Calculated properties

At the r²SCAN+rVV10 level, the (11-20) surface plane of trigonal ordered CdTe0.2Se0.8 (P3m1) (top layer Cd5TeSe4, then Cd5TeSe4) shows an outer atoms move out from slab middle (Te) of 0.60 Å and an outer atoms move out from slab middle (Se) of 0.08 Å.
According to r2SCAN, the (100) surface plane of orthorhombic Zn3Y (Pnma) (top layer Zn, then Zn) has an outer atoms move out from slab middle (Zn) of -0.25 Å.